Calculated properties

compound & space group & method & density [g/cm³] \\
\hline
tetragonal Sn2ZnAgSr & I-4m2, tetragonal & r2SCAN & 6.59 \\